DFT results

Calculations on MgZn₄InAlO₈ (Pm) with r2SCAN yield a DOS effective mass m_d* for holes of 2.71 mₑ, an effective electron mass m_n* in the direction of largest mass of 0.47 mₑ, an energy of the next band above the CBM at the same k-point, relative to the CBM of 1.11 eV and a smallest principal effective mass of holes of 1.22 mₑ.